{"compound": "chalcopyrite ZnSnP₂", "system": "(1 1 1) surface", "method": "r2SCAN+rVV10", "remark": "may be polar", "surface formation energy [J m-2]": 1.11}
{"compound": "Hf3O", "space_group": "R-3c", "system": "(01-12) surface", "method": "r2SCAN", "surface formation energy [J m-2]": 2.22}
{"compound": "LiSrCd₄", "space_group": "P6/mmm", "system": "(112̄4) surface", "method": "r2SCAN", "surface formation energy [J m-2]": 0.65}
{"compound": "La₄Cu₂O", "space_group": "C2/m", "system": "(2 0 1̄) surface", "method": "r2SCAN+rVV10", "surface formation energy [J m-2]": 0.86}